At the MACE-MPA-0 (machine-learned potential) level, a niobium-on-hafnium substitution (Nb(Hf)) in ordered Hf0.5Ti0.5N [#123] (1 in every 8 substituted) shows a substitution energy of 1.5 eV.
At the optB86b-vdW level, Co2HfSi2 [#139] shows a density of states within about 0.2 eV of the Fermi level of 0.532 states/eV per atom.
According to DFT-PBE, In3Al2GaP3As3 [P31m] has a Vickers hardness (empirical estimate) of 5.034 GPa, a longitudinal speed of sound in a polycrystal of 4.916 km/s, a transverse speed of sound in a polycrystal of 2.764 km/s and an elastic Debye temperature of 313.5 K.
According to DFT-PBE, a (010) slab of HfWO4 [#65] (13.9 Å thick film) has a density of states within about 0.2 eV of the Fermi level of 0.723 states/eV per atom.
At the DFT-PBE level, a niobium-on-hafnium substitution (Nb(Hf)) (site 3 of 4) in Hf4S2Se3Te3 [#156] (1 in every 12 substituted) (remark: doubtful: it includes the strain energy of another functional's geometry) shows a substitution energy of 1.8 eV.
According to DFT-PBEsol, the (010) surface of SrScSn2Si2 [Amm2] (4.2 Å film) has a mean distance to the nearest neighbour of 2.815 Å, a distance between the film's outermost nuclei of 3.460 Å and a shortest distance between two atoms of 2.752 Å.
At the DFT-PBEsol level, a bismuth-on-silicon substitution (Bi(Si)) (site 2 of 2) in SnGeSiN4 [#6] (1 in every 4 substituted) (remark: doubtful) shows a net spin moment of the cell of 0.500 μB and a largest spin moment on one atom of 0.093 μB.
At the DFT (LDA) level, CsKRb2Zr2F12 [P3m1] (remark: doubtful: it includes the strain energy of another functional's geometry) shows a formation energy of -3.6 eV/atom.